Relaxed structures from a DFT study of Mn on Al's site in LaAlO3 (R-3c)

They can include metastable forms and reference structures, such as a clean host or a free molecule. Learned potentials proposed many of the starting structures, and made any amorphous part.

A periodic cell (Al31La32MnO96, charge -1, net moment 5 μB), relaxed in HSE06:
160
Lattice="0 0 -13.1112 0 -12.3987 4.3704 -10.7376 6.1994 4.3704" pbc="T T T"
La 0 0 -9.866
O -1.25 -7.13 -9.833
La -2.674 -4.653 -9.834
O -0.179 -4.651 -9.833
O -1.235 -2.168 -9.834
La -5.377 0.005 -9.829
O -2.92 -0.023 -9.769
La -8.052 4.647 -9.821
Al -8.047 1.543 -8.737
Al -2.689 1.547 -8.735
O -1.442 -8.683 -7.66
O -1.446 -3.715 -7.659
O -6.799 0.58 -7.665
O -4.119 -8.362 -7.645
O -2.493 -6.2 -7.641
La -0.005 -6.19 -7.644
O -4.134 -4.058 -7.649
O -5.154 -1.552 -7.646
La -2.675 -1.545 -7.648
O -1.433 0.621 -7.643
O -4.122 0.959 -7.62
O -7.814 3.051 -7.613
O -9.429 5.126 -7.568
Al -2.684 -4.649 -6.557
Al -5.368 0 -6.554
Al 0 0 -6.556
Al -8.026 4.622 -6.53
O -1.26 -10.244 -5.462
O -3.938 -9.917 -5.462
O -5.549 -7.751 -5.464
La -2.693 -7.757 -5.464
O -0.221 -7.737 -5.457
O -9.153 -5.602 -5.542
O -6.549 -5.24 -5.498
O -1.233 -5.239 -5.465
La -10.736 -3.098 -5.451
O -8.239 -3.092 -5.452
La -5.363 -3.091 -5.467
O -2.892 -3.089 -5.492
O -6.615 -0.94 -5.469
O -1.254 -0.929 -5.467
O -9.3 -0.613 -5.467
O -3.939 -0.605 -5.453
La -8.053 1.54 -5.458
La -2.675 1.543 -5.464
O -5.581 1.552 -5.464
O -3.901 -5.597 -5.446
O -9.257 3.683 -5.397
Al -5.36 -6.197 -4.374
Al 0 -6.199 -4.37
Al -2.684 -1.556 -4.376
Al -8.05 -1.541 -4.366
Al -10.733 3.097 -4.365
Al -5.369 3.1 -4.371
La -5.358 -9.3 -3.274
O -2.494 -9.291 -3.287
La -0.001 -9.31 -3.277
O -4.123 -7.14 -3.271
O -6.799 -6.81 -3.291
O -1.447 -6.79 -3.279
O -5.182 -4.652 -3.273
La -2.693 -4.654 -3.283
La -8.051 -4.65 -3.29
O -6.8 -2.483 -3.278
O -1.44 -2.541 -3.343
O -4.119 -2.171 -3.28
O -7.842 0.021 -3.294
La -5.367 -0.011 -3.277
O -2.496 -0.015 -3.277
O -4.147 2.138 -3.284
O -6.818 2.511 -3.277
O -10.56 4.647 -3.272
La -8.062 4.656 -3.277
O -10.463 -4.53 -3.197
O -9.474 -2.094 -3.244
La 0 0 -3.245
O -9.508 2.15 -3.249
Al -2.684 -7.75 -2.186
Al -10.728 -3.062 -2.16
Al -5.369 -3.1 -2.185
Al -0.01 -3.137 -2.211
Al -8.054 1.551 -2.184
O -0.274 -1.669 -1.174
O -0.178 -10.847 -1.098
O -3.92 -8.71 -1.093
O -6.591 -8.337 -1.086
O -1.229 -8.349 -1.121
O -8.242 -6.184 -1.094
La -5.371 -6.189 -1.093
O -2.896 -6.22 -1.077
O -1.264 -4.106 -1.126
O -6.619 -4.028 -1.09
O -3.937 -3.716 -1.093
La -8.044 -1.545 -1.088
O -5.556 -1.548 -1.098
La -2.687 -1.55 -1.08
O -9.29 0.591 -1.091
O -3.939 0.611 -1.08
O -6.615 0.941 -1.099
La -10.736 3.111 -1.093
O -8.244 3.091 -1.083
La -5.38 3.1 -1.097
O -9.298 -3.658 -1.028
Al -0.005 -9.296 -0.006
Al -2.687 -4.659 -0.004
Al -8.054 -4.644 0.006
Al -5.378 -0.002 0.004
Mn 0 0 0
O -1.481 -9.882 1.027
O -5.157 -7.751 1.093
La -2.684 -7.739 1.088
O -6.799 -5.595 1.083
O -1.438 -5.586 1.097
O -9.484 -5.27 1.096
O -4.123 -5.259 1.098
O -7.846 -3.111 1.122
La -5.375 -3.109 1.097
O -2.498 -3.107 1.082
La -0.002 -3.102 1.08
O -9.504 -0.961 1.094
O -4.189 -0.959 1.127
O -6.836 -0.603 1.075
O -10.517 1.538 1.087
La -8.045 1.557 1.093
O -5.188 1.551 1.093
O -6.799 3.718 1.091
O -9.478 4.044 1.092
O -1.585 -0.598 1.171
Al -2.712 -10.822 2.16
Al -5.37 -6.2 2.184
Al 0 -6.199 2.185
Al -8.054 -1.551 2.186
Al -2.722 -1.56 2.211
Al -5.369 3.1 2.185
O -1.309 -11.325 3.198
O -2.924 -9.25 3.242
O -6.616 -7.158 3.25
O -9.305 -6.82 3.273
O -3.939 -6.779 3.294
La -8.063 -4.654 3.277
O -5.583 -4.648 3.275
O -9.292 -2.485 3.289
O -3.925 -2.522 3.285
O -6.603 -2.141 3.278
La -10.733 -0.01 3.274
O -8.245 0.001 3.271
O -6.618 2.162 3.274
O -9.296 2.483 3.29
Al -8.048 -7.746 4.365
Al -2.691 -7.742 4.366
Al -5.369 -3.1 4.37
O -7.818 -6.176 5.399
La -2.685 -10.847 5.45
La -5.361 -6.205 5.458
O -9.503 -4.031 5.463
O -6.813 -3.678 5.456
O -10.559 -1.548 5.462
La -8.064 -1.546 5.464
O -9.488 0.93 5.462
Al -8.016 -4.639 6.53

A periodic cell (Al31La32MnO96, net moment 4 μB), relaxed in HSE06:
160
Lattice="0 0 -13.1112 0 -12.3987 4.3704 -10.7376 6.1994 4.3704" pbc="T T T"
O -1.41 -0.586 -11.946
La -0.005 -9.277 -9.814
O -0.211 -4.647 -9.838
O -1.288 -2.164 -9.797
O -2.903 -0.001 -9.822
Al 0.001 -3.092 -8.751
Al -2.687 -7.741 -8.737
O -1.397 -8.656 -7.687
O -2.476 -6.19 -7.651
O -4.087 -4.04 -7.706
O -6.759 0.614 -7.699
O -1.392 0.626 -7.692
O -7.833 3.095 -7.651
O -9.445 5.23 -7.7
La -2.684 -10.824 -7.637
O -4.078 -8.365 -7.596
O -6.767 -3.706 -7.594
O -1.395 -3.714 -7.61
La -8.05 -1.546 -7.648
O -5.139 -1.549 -7.649
La -2.675 -1.548 -7.65
O -9.444 0.926 -7.602
O -4.078 0.938 -7.593
Al -2.692 -4.645 -6.562
Al -5.368 -0.001 -6.554
Al 0 0 -6.556
Al -8.046 4.645 -6.55
La -0.009 -12.378 -5.455
O -1.296 -10.218 -5.498
O -5.589 -7.753 -5.461
La -2.697 -7.745 -5.459
O -3.981 -5.582 -5.511
La -5.378 -3.1 -5.466
O -2.924 -3.092 -5.493
La -0.003 -3.103 -5.473
O -6.662 -0.944 -5.522
O -1.293 -0.933 -5.517
O -5.597 1.546 -5.459
La -2.686 1.548 -5.463
La -8.061 1.551 -5.463
O -9.338 3.718 -5.513
O -3.977 -9.918 -5.416
O -0.238 -7.732 -5.447
O -6.662 -5.268 -5.422
O -1.296 -5.258 -5.415
O -8.283 -3.109 -5.438
O -9.345 -0.619 -5.418
O -3.977 -0.609 -5.406
Al -2.686 -10.843 -4.365
Al -5.38 -6.2 -4.371
Al 0 -6.199 -4.371
Al -2.685 -1.562 -4.381
Al -8.052 -1.535 -4.363
Al -5.369 3.1 -4.371
O -1.402 -2.536 -3.385
La -5.362 -9.301 -3.275
O -2.475 -9.293 -3.276
O -4.085 -7.128 -3.323
La -2.692 -4.663 -3.287
La -8.037 -4.629 -3.264
O -5.168 -4.648 -3.281
O -6.758 -2.467 -3.32
La -10.736 0.018 -3.275
O -7.813 0.03 -3.3
La -5.359 -0.002 -3.28
O -2.454 -0.016 -3.267
O -9.446 2.178 -3.328
O -4.078 2.16 -3.327
O -10.526 4.657 -3.288
O -6.772 -6.817 -3.232
O -1.397 -6.811 -3.217
O -10.45 -4.525 -3.203
O -4.075 -2.176 -3.233
O -9.432 -2.092 -3.192
O -6.757 2.501 -3.224
Al -2.691 -7.754 -2.18
Al -10.726 -3.052 -2.153
Al -5.369 -3.1 -2.185
Al -0.011 -3.147 -2.218
Al -8.046 1.555 -2.191
Al -2.692 1.554 -2.191
O -1.305 -4.107 -1.179
O -0.288 -1.675 -1.168
O -9.341 0.612 -1.154
O -0.211 -10.856 -1.083
O -3.98 -8.7 -1.146
O -8.284 -6.183 -1.104
La -5.379 -6.197 -1.091
O -2.925 -6.229 -1.07
La -0.001 -6.217 -1.095
O -6.662 -4.024 -1.138
O -3.979 -3.733 -1.051
O -5.569 -1.551 -1.09
La -2.7 -1.57 -1.107
La -8.046 -1.536 -1.084
O -3.966 0.618 -1.139
O -8.263 3.094 -1.094
La -5.376 3.102 -1.096
O -6.659 -8.36 -1.043
O -1.292 -8.377 -1.043
O -9.336 -3.663 -0.985
O -6.653 0.929 -1.048
Al -0.001 -9.307 0.01
Al -2.686 -4.664 -0.008
Al -8.052 -4.638 0.011
Al -5.358 0.001 0.001
Mn 0 0 0
Al -8.052 4.644 -0.006
O -6.761 -5.59 1.036
O -1.393 -5.58 1.047
O -9.441 -0.942 1.044
O -6.76 3.718 1.045
O -1.4 -9.917 1.143
La -2.676 -7.75 1.093
La -8.052 -7.747 1.092
O -5.14 -7.746 1.088
O -9.445 -5.267 1.147
La -10.734 -3.096 1.103
O -7.813 -3.108 1.123
La -5.36 -3.1 1.095
O -2.455 -3.09 1.067
O -4.076 -0.931 1.052
O -6.757 -0.617 1.14
O -10.499 1.533 1.076
La -8.04 1.545 1.089
O -5.149 1.553 1.09
O -9.441 4.019 1.128
La -10.728 6.178 1.085
O -4.076 -5.256 1.151
Al -5.369 -6.199 2.184
Al 0 -6.199 2.185
Al -8.045 -1.554 2.191
Al -2.691 -1.554 2.191
Al -5.369 3.1 2.185
O -6.66 -7.138 3.223
O -1.293 -7.125 3.231
O -9.342 -2.485 3.239
O -3.97 -2.493 3.224
O -6.659 2.165 3.225
O -1.292 -11.429 3.329
O -2.904 -9.294 3.281
O -9.346 -6.826 3.321
O -3.979 -6.814 3.329
La -8.062 -4.651 3.279
O -5.598 -4.65 3.278
La -2.687 -4.653 3.277
O -6.651 -2.159 3.336
O -8.262 -0.01 3.28
La -5.373 0 3.28
O -9.34 2.457 3.317
La -8.054 4.625 3.267
Al -5.369 -3.1 4.37
Al -8.051 1.541 4.367
O -9.449 -4.036 5.426
La -10.732 3.078 5.443
O -7.835 -6.198 5.452
La -5.364 -6.2 5.461
O -10.526 -1.552 5.467
Al -8.046 -4.646 6.55
O -9.328 -5.613 7.575

A periodic cell (Al31La32MnO96, charge +1, net moment 3 μB), relaxed in HSE06:
160
Lattice="0 0 -13.1112 0 -12.3987 4.3704 -10.7376 6.1994 4.3704" pbc="T T T"
La -2.687 -4.658 -9.827
O -0.179 -4.647 -9.836
O -1.245 -2.159 -9.849
La -5.373 0.002 -9.83
O -2.864 -0.005 -9.839
La 0 0 -9.804
O -6.623 2.174 -9.832
Al 0 -3.098 -8.744
Al -2.683 1.549 -8.743
O -1.427 -8.694 -7.653
O -1.438 -3.714 -7.656
O -6.802 0.618 -7.651
O -9.523 5.251 -7.659
O -2.5 -6.204 -7.645
La 0.001 -6.193 -7.644
O -4.122 -4.038 -7.645
La -2.687 -1.55 -7.643
O -5.181 -1.548 -7.649
O -1.433 0.617 -7.649
O -4.116 0.934 -7.649
O -7.874 3.106 -7.647
La -5.364 3.095 -7.644
Al -2.684 -4.649 -6.555
Al -5.369 0 -6.556
Al 0 0 -6.556
Al -0.003 -9.278 -6.541
O -1.245 -10.24 -5.475
O -3.933 -9.92 -5.469
O -5.544 -7.749 -5.463
La -2.69 -7.743 -5.457
O -0.19 -7.746 -5.46
O -3.934 -5.581 -5.457
O -6.625 -5.266 -5.467
O -1.247 -5.261 -5.465
La -10.732 -3.064 -5.473
O -8.242 -3.114 -5.455
La -5.362 -3.098 -5.467
O -2.865 -3.097 -5.462
La -0.001 -3.102 -5.469
O -6.622 -0.938 -5.466
O -1.249 -0.932 -5.459
O -9.308 -0.625 -5.464
O -3.934 -0.613 -5.458
La -8.053 1.545 -5.459
O -5.557 1.549 -5.464
La -2.686 1.551 -5.469
O -9.3 3.72 -5.468
Al -5.371 -6.199 -4.37
Al 0 -6.199 -4.37
Al -8.054 -1.551 -4.371
Al -2.683 -1.549 -4.368
Al -5.369 3.1 -4.37
O -2.499 -9.297 -3.285
La 0 -9.297 -3.272
O -4.125 -7.132 -3.272
O -6.818 -6.817 -3.286
O -1.438 -6.81 -3.277
O -10.525 -4.671 -3.292
La -2.688 -4.652 -3.281
La -8.02 -4.636 -3.268
O -5.197 -4.649 -3.279
O -6.801 -2.477 -3.275
O -1.43 -2.483 -3.27
O -9.492 -2.172 -3.277
O -4.115 -2.167 -3.275
O -7.873 0.001 -3.283
La -5.378 -0.002 -3.284
O -2.494 0.001 -3.265
La 0 0 -3.307
O -9.49 2.169 -3.276
O -4.127 2.161 -3.278
O -6.807 2.488 -3.279
La -8.052 4.648 -3.272
O -10.557 4.652 -3.282
Al -8.034 -7.757 -2.171
Al -2.684 -7.749 -2.185
Al -5.369 -3.1 -2.185
Al -8.053 1.55 -2.186
Al -2.704 1.558 -2.2
O -0.181 -10.851 -1.089
O -3.93 -8.688 -1.092
O -6.611 -8.361 -1.092
O -1.247 -8.369 -1.095
O -8.244 -6.2 -1.105
La -5.36 -6.198 -1.087
O -2.864 -6.201 -1.087
La -0.001 -6.206 -1.097
O -6.622 -4.033 -1.095
O -1.246 -4.028 -1.093
O -9.308 -3.717 -1.101
O -3.936 -3.723 -1.096
O -5.541 -1.551 -1.091
La -2.718 -1.563 -1.102
La -8.049 -1.548 -1.089
O -0.213 -1.529 -1.079
O -9.3 0.611 -1.093
O -3.919 0.617 -1.084
O -6.613 0.932 -1.099
O -8.239 3.097 -1.085
La -5.374 3.104 -1.097
Al 0 -9.301 0.003
Al -8.055 -4.651 -0.003
Al -2.683 -4.648 0
Al -5.367 0 0
Mn 0 0 0
Al -8.055 4.65 0.003
O -1.437 -9.919 1.098
O -5.181 -7.749 1.094
La -2.685 -7.745 1.089
O -6.804 -5.586 1.088
O -1.43 -5.574 1.094
O -9.489 -5.267 1.089
O -4.116 -5.261 1.096
O -7.872 -3.102 1.092
La -5.375 -3.102 1.097
O -2.496 -3.086 1.085
La -0.006 -3.136 1.102
O -9.49 -0.938 1.095
O -4.112 -0.934 1.096
O -6.803 -0.618 1.087
O -1.431 -0.578 1.078
O -10.547 1.546 1.09
La -8.047 1.543 1.087
O -5.193 1.549 1.093
O -6.805 3.72 1.098
O -9.493 4.041 1.105
Al -5.369 -6.2 2.185
Al 0 -6.199 2.185
Al -8.053 -1.55 2.185
Al -2.701 -1.563 2.2
Al -10.735 3.079 2.171
Al -5.369 3.1 2.185
O -1.215 -11.451 3.288
O -2.863 -9.306 3.277
O -6.622 -7.134 3.279
O -1.254 -7.128 3.278
O -9.305 -6.816 3.279
O -3.936 -6.818 3.28
O -5.556 -4.651 3.278
La -8.051 -4.649 3.272
O -9.299 -2.486 3.285
O -3.933 -2.493 3.281
O -6.615 -2.162 3.274
O -8.237 0.004 3.274
O -9.311 2.495 3.283
La -8.025 4.627 3.268
Al -2.684 -7.751 4.37
Al -5.369 -3.1 4.37
Al -8.054 1.551 4.37
La -2.713 -10.826 5.472
O -4.115 -8.374 5.461
O -7.874 -6.195 5.468
La -5.365 -6.201 5.459
O -9.492 -4.04 5.478
O -6.805 -3.706 5.46
O -10.558 -1.552 5.466
La -8.051 -1.541 5.457
O -9.484 0.929 5.463
Al -8.037 -4.637 6.541
O -9.306 -5.621 7.662

A periodic cell (Al31La32MnO96, charge +1, net moment 3 μB), relaxed in HSE06:
160
Lattice="0 0 -13.1112 0 -12.3987 4.3704 -10.7376 6.1994 4.3704" pbc="T T T"
O -1.43 -0.578 -12.032
O -0.18 -4.648 -9.837
O -1.246 -2.16 -9.849
O -2.864 -0.005 -9.839
La 0 0 -9.805
Al 0 -3.098 -8.744
Al -2.682 1.549 -8.744
O -1.426 -8.694 -7.655
O -1.437 -3.714 -7.656
O -5.18 -1.548 -7.65
O -6.801 0.618 -7.652
O -1.432 0.617 -7.651
O -9.522 5.251 -7.66
O -2.499 -6.204 -7.646
O -4.121 -4.038 -7.646
La -2.686 -1.55 -7.643
O -4.115 0.935 -7.649
O -7.873 3.107 -7.648
La -5.363 3.095 -7.645
Al -2.684 -4.65 -6.556
Al -5.368 0 -6.557
Al 0 0 -6.556
Al -0.003 -9.278 -6.542
O -1.245 -10.241 -5.477
O -3.933 -9.92 -5.469
O -5.545 -7.75 -5.464
La -2.69 -7.743 -5.458
O -0.191 -7.747 -5.46
O -3.935 -5.582 -5.459
O -6.626 -5.267 -5.467
O -1.248 -5.262 -5.465
La -10.732 -3.064 -5.473
O -8.242 -3.114 -5.455
La -5.362 -3.098 -5.468
O -2.866 -3.098 -5.463
La 0 -3.102 -5.47
O -6.622 -0.939 -5.468
O -1.249 -0.933 -5.461
O -9.308 -0.626 -5.464
O -3.934 -0.614 -5.458
La -8.053 1.545 -5.46
O -5.557 1.549 -5.464
La -2.686 1.551 -5.469
O -9.301 3.719 -5.47
Al -5.37 -6.199 -4.371
Al 0 -6.2 -4.371
Al -8.054 -1.552 -4.371
Al -2.683 -1.549 -4.369
Al -5.369 3.099 -4.371
O -2.498 -9.297 -3.286
La 0.001 -9.297 -3.273
O -4.124 -7.132 -3.273
O -6.817 -6.816 -3.286
O -1.437 -6.81 -3.277
O -10.524 -4.671 -3.293
La -2.688 -4.652 -3.282
La -8.019 -4.636 -3.269
O -5.196 -4.649 -3.281
O -6.8 -2.477 -3.276
O -1.429 -2.483 -3.271
O -9.491 -2.171 -3.277
O -4.114 -2.167 -3.275
La -10.736 0.006 -3.275
O -7.873 0.002 -3.284
La -5.377 -0.002 -3.285
O -2.493 0.001 -3.266
La 0 0 -3.308
O -9.489 2.169 -3.277
O -4.126 2.161 -3.28
O -6.806 2.488 -3.278
La -8.052 4.648 -3.273
O -10.556 4.652 -3.283
Al -8.033 -7.758 -2.172
Al -2.684 -7.75 -2.186
Al -5.369 -3.1 -2.186
Al -8.053 1.55 -2.186
Al -2.704 1.558 -2.2
O -0.181 -10.852 -1.089
O -3.931 -8.688 -1.094
O -6.611 -8.361 -1.092
O -1.248 -8.369 -1.095
O -8.244 -6.201 -1.106
La -5.36 -6.198 -1.087
O -2.865 -6.202 -1.088
La -0.001 -6.206 -1.097
O -6.623 -4.033 -1.097
O -1.246 -4.029 -1.095
O -9.308 -3.717 -1.101
O -3.937 -3.723 -1.096
O -5.541 -1.551 -1.091
La -2.718 -1.564 -1.103
La -8.049 -1.548 -1.09
O -0.213 -1.529 -1.079
O -9.3 0.61 -1.095
O -3.92 0.616 -1.086
O -6.613 0.932 -1.099
O -8.239 3.097 -1.086
La -5.374 3.103 -1.097
Al 0 -9.301 0.002
Al -8.055 -4.651 -0.003
Al -2.683 -4.648 -0.001
Al -5.367 0 -0.001
Mn 0 0 -0.001
Al -8.055 4.65 0.002
O -1.436 -9.919 1.098
O -5.18 -7.749 1.092
La -2.684 -7.745 1.088
O -6.803 -5.586 1.087
O -1.429 -5.574 1.092
O -9.488 -5.267 1.089
O -4.115 -5.261 1.096
O -7.871 -3.102 1.091
La -5.375 -3.102 1.096
O -2.495 -3.086 1.084
La -0.005 -3.136 1.101
O -9.489 -0.938 1.093
O -4.111 -0.933 1.095
O -6.802 -0.618 1.087
O -10.546 1.547 1.088
La -8.047 1.543 1.086
O -5.192 1.55 1.092
O -6.804 3.72 1.097
O -9.492 4.041 1.105
Al -5.369 -6.2 2.185
Al 0 -6.2 2.184
Al -8.053 -1.55 2.184
Al -2.701 -1.563 2.199
Al -10.735 3.079 2.17
Al -5.369 3.099 2.184
O -1.215 -11.451 3.288
O -2.864 -9.306 3.276
O -6.622 -7.134 3.277
O -1.254 -7.129 3.276
O -9.305 -6.817 3.279
O -3.936 -6.818 3.28
O -5.557 -4.652 3.278
La -2.687 -4.658 3.283
La -8.051 -4.649 3.271
O -9.3 -2.486 3.284
O -3.933 -2.494 3.279
O -6.616 -2.162 3.274
O -8.238 0.004 3.274
La -5.372 0.002 3.281
O -6.623 2.174 3.278
O -9.311 2.494 3.283
La -8.024 4.626 3.268
Al -2.683 -7.751 4.37
Al -5.369 -3.1 4.37
Al -8.054 1.551 4.37
La -2.713 -10.826 5.472
O -4.114 -8.374 5.462
O -7.873 -6.195 5.467
La -5.365 -6.202 5.459
O -9.491 -4.04 5.477
O -6.804 -3.706 5.46
O -10.558 -1.552 5.465
La -8.05 -1.541 5.456
O -9.483 0.929 5.463
Al -8.036 -4.637 6.54
O -9.307 -5.622 7.66

A periodic cell (Al31La32MnO96, net moment 4 μB), relaxed in HSE06:
160
Lattice="0 0 -13.1112 0 -12.3987 4.3704 -10.7376 6.1994 4.3704" pbc="T T T"
O -0.151 -4.619 -9.876
O -2.847 0.026 -9.881
O -1.24 -7.088 -9.791
La -2.677 -4.643 -9.833
O -3.907 -2.454 -9.783
O -1.21 -2.135 -9.849
La -5.364 0.006 -9.834
O -6.599 2.201 -9.787
Al -2.678 1.545 -8.752
Al -8.041 1.541 -8.734
O -1.451 -8.727 -7.67
O -1.463 -3.747 -7.707
O -6.808 0.553 -7.667
O -1.444 0.59 -7.654
O -4.131 0.894 -7.7
O -2.516 -6.24 -7.593
La -0.004 -6.208 -7.646
O -4.14 -4.073 -7.649
O -5.196 -1.596 -7.598
La -2.684 -1.552 -7.649
O -7.836 3.018 -7.566
La -10.728 3.076 -7.635
La -5.355 3.09 -7.646
O -9.435 5.115 -7.568
Al 0 -9.292 -6.551
Al -2.683 -4.65 -6.557
Al -5.368 -0.009 -6.562
Al 0 0 -6.556
Al -8.018 4.616 -6.524
O -3.916 -9.894 -5.472
O -5.521 -7.718 -5.508
La -2.685 -7.745 -5.465
O -0.172 -7.716 -5.515
O -6.593 -5.238 -5.465
O -1.225 -5.227 -5.468
O -8.217 -3.075 -5.508
La -5.363 -3.095 -5.467
O -2.848 -3.065 -5.516
O -9.293 -0.603 -5.465
O -3.924 -0.593 -5.47
La -8.045 1.536 -5.455
O -5.535 1.582 -5.522
O -1.227 -10.204 -5.426
La -8.031 -7.756 -5.444
O -9.247 -5.567 -5.411
O -3.908 -5.549 -5.411
O -6.604 -0.904 -5.417
O -1.236 -0.894 -5.418
O -9.239 3.715 -5.354
Al -5.36 -6.202 -4.368
Al 0 -6.2 -4.371
Al -8.058 -1.56 -4.37
Al -2.69 -1.548 -4.377
Al -10.727 3.093 -4.36
Al -5.369 3.099 -4.371
La -0.003 -9.308 -3.28
O -4.125 -7.159 -3.276
O -6.801 -6.859 -3.32
O -1.458 -6.838 -3.339
La -8.032 -4.663 -3.268
La -2.687 -4.653 -3.281
O -6.82 -2.516 -3.277
O -1.453 -2.512 -3.284
O -9.509 -2.203 -3.321
O -4.14 -2.203 -3.328
La -5.379 -0.009 -3.282
La -0.023 0.003 -3.286
O -4.163 2.129 -3.29
O -6.835 2.449 -3.328
La -8.052 4.645 -3.268
O -2.521 -9.332 -3.243
O -10.543 -4.685 -3.21
O -5.207 -4.683 -3.228
O -7.896 -0.038 -3.233
O -2.539 -0.031 -3.246
O -9.525 2.122 -3.244
O -10.578 4.615 -3.227
Al -2.677 -7.745 -2.192
Al -5.369 -3.1 -2.186
Al 0 -3.108 -2.191
Al -8.061 1.545 -2.18
O -0.194 -1.515 -1.162
La -2.685 -10.845 -1.104
O -0.159 -10.815 -1.145
O -6.574 -8.328 -1.082
O -1.212 -8.322 -1.128
La -10.714 -6.203 -1.086
O -8.198 -6.169 -1.125
La -5.358 -6.191 -1.089
O -2.841 -6.162 -1.139
O -1.229 -3.997 -1.05
O -9.284 -3.687 -1.088
O -3.917 -3.684 -1.095
La -8.05 -1.547 -1.091
O -5.53 -1.517 -1.143
La -2.705 -1.537 -1.104
O -3.936 0.659 -1.052
O -6.612 0.959 -1.095
La -10.734 3.108 -1.091
O -8.216 3.132 -1.129
O -3.902 -8.649 -1.043
O -6.597 -3.997 -1.044
O -9.279 0.638 -1.033
Al -0.01 -9.293 -0.012
Al -8.047 -4.652 0.005
Al -2.679 -4.64 -0.002
Al -5.377 0.002 -0.004
Mn 0 0 -0.001
Al -8.059 4.654 0.01
O -1.498 -9.915 0.982
O -9.502 -5.306 1.046
O -4.133 -5.296 1.045
O -6.829 -0.651 1.039
O -1.49 -0.633 1.039
La -2.692 -7.736 1.083
O -6.813 -5.607 1.098
O -1.444 -5.597 1.093
O -7.889 -3.135 1.144
La -5.374 -3.105 1.095
O -2.52 -3.125 1.136
O -9.512 -0.973 1.096
O -4.144 -0.962 1.094
O -10.566 1.516 1.143
La -8.052 1.546 1.093
O -5.216 1.518 1.136
La -2.706 1.556 1.073
O -6.821 3.694 1.101
O -9.51 4.004 1.054
O -5.202 -7.782 1.15
Al -2.719 -10.816 2.152
Al -5.37 -6.191 2.19
Al 0 -6.2 2.185
Al -8.054 -1.55 2.186
Al -2.692 -1.554 2.19
Al -5.369 3.099 2.185
O -1.302 -11.315 3.196
O -2.901 -9.218 3.194
O -5.541 -4.604 3.226
O -8.221 0.04 3.221
La -5.383 -9.29 3.274
La -0.009 -9.276 3.263
O -6.606 -7.094 3.329
O -9.293 -6.79 3.282
O -3.929 -6.753 3.295
La -8.053 -4.648 3.278
O -9.274 -2.453 3.335
O -6.597 -2.127 3.277
La -10.733 0.008 3.274
O -9.286 2.527 3.298
Al -2.696 -7.741 4.362
Al -5.369 -3.1 4.37
O -4.138 -8.401 5.415
O -6.83 -3.746 5.411
O -9.497 0.889 5.419
O -7.89 -6.226 5.509
La -5.373 -6.206 5.462
O -9.527 -4.065 5.477
O -10.586 -1.581 5.505
La -8.06 -1.557 5.461
Al -8.045 -4.646 6.549
